According to r2SCAN, corundum-type Mg4Ta2O9 (P-3c1) has a shear elastic modulus of 86 GPa and a Young's modulus of elasticity of 219 GPa. According to r2SCAN, RuZr4 (I4/m) has a shear elastic modulus of 49 GPa and a Young's modulus of elasticity of 127 GPa. At the r2SCAN level, TmTaGe (P4/nmm) shows a shear elastic modulus of 62 GPa and a Young's modulus of elasticity of 160 GPa. According to r²SCAN+rVV10, BaCdGeSe4 (Ama2) has a shear elastic modulus of 16 GPa and a Young's modulus of elasticity of 40 GPa. According to r²SCAN+rVV10, GeMgPt2 (Cmcm) has a shear elastic modulus of 49 GPa and a Young's modulus of elasticity of 131 GPa. According to r²SCAN+rVV10, AgS2Ta (P63mc) has a shear elastic modulus of 42 GPa and a Young's modulus of elasticity of 113 GPa. At the r2SCAN level, BeCdP4Si2 (I-4) shows a shear elastic modulus of 56 GPa and a Young's modulus of elasticity of 139 GPa. At the r²SCAN+U level, Bi2MgMnO6 (R3) shows a shear elastic modulus of 61 GPa and a Young's modulus of elasticity of 155 GPa. At the r²SCAN+U level, Ag2O7Ra4 (P21/c) shows a shear elastic modulus of 36 GPa and a Young's modulus of elasticity of 93 GPa. At the r²SCAN+U level, Hg2Mn3O8 (C2/m) shows a shear elastic modulus of 38 GPa and a Young's modulus of elasticity of 104 GPa. At the r2SCAN level, B2CNi2Pr (I4/mmm) shows a shear elastic modulus of 75 GPa and a Young's modulus of elasticity of 197 GPa. At the r2SCAN level, Co8Hf3Mn (R3m) shows a shear elastic modulus of 63 GPa and a Young's modulus of elasticity of 169 GPa. According to r²SCAN+rVV10, BiORa3 (Pm-3m) has a shear elastic modulus of 19 GPa and a Young's modulus of elasticity of 48 GPa. At the r²SCAN+U level, Cd2O8Pt3 (C2/m) shows a shear elastic modulus of 42 GPa and a Young's modulus of elasticity of 113 GPa. At the r²SCAN+rVV10 level, CsRbSnS3 (C2/m) shows a shear elastic modulus of 7 GPa and a Young's modulus of elasticity of 19 GPa. At the r²SCAN+rVV10 level, orthorhombic lanthanum titanium trioxide shows a shear elastic modulus of 73 GPa and a Young's modulus of elasticity of 191 GPa. According to r2SCAN, Tc2TiV (Fm-3m) has a shear elastic modulus of 100 GPa and a Young's modulus of elasticity of 264 GPa. At the r²SCAN+rVV10 level, InSnS3 (R-3) shows a shear elastic modulus of 18 GPa and a Young's modulus of elasticity of 48 GPa. According to r2SCAN, InAlAs2 (R3m) has a shear elastic modulus of 36 GPa and a Young's modulus of elasticity of 91 GPa. According to r2SCAN, NiTa2O6 (P42/mnm) has a shear elastic modulus of 95 GPa and a Young's modulus of elasticity of 247 GPa. At the r2SCAN level, BaCdGa4O8 (Imm2) shows a shear elastic modulus of 40 GPa and a Young's modulus of elasticity of 107 GPa. According to r2SCAN, CuHfSi2 (P4/nmm) has a shear elastic modulus of 94 GPa and a Young's modulus of elasticity of 231 GPa. At the r²SCAN+rVV10 level, Cd3ZnTe4 (P-43m) shows a shear elastic modulus of 16 GPa and a Young's modulus of elasticity of 42 GPa. According to r2SCAN, S2Sc4Si (Cmcm) has a shear elastic modulus of 52 GPa and a Young's modulus of elasticity of 132 GPa.